Calculated properties

OSn [No. 29] was studied in rVV10, where its conduction-band effective mass equals 0.54 m_0.
Within PET-MAD-S 1.6 (machine-learned potential), AgSnY2 [No. 123] is found to have a C44 of 38.65 GPa and a Poisson's ratio (Hill) of 0.321.
Gallium-site magnesium in GaInO4Zn [No. 160] (1-in-4 replacement) was studied in r²SCAN+rVV10, where its ΔE_sub equals 0.24 eV.
Within r²SCAN+SOC, a (100)-oriented AsIn2P surface [No. 29] (10.9 Å thick film) is found to have an electron affinity χ of 4.36 eV.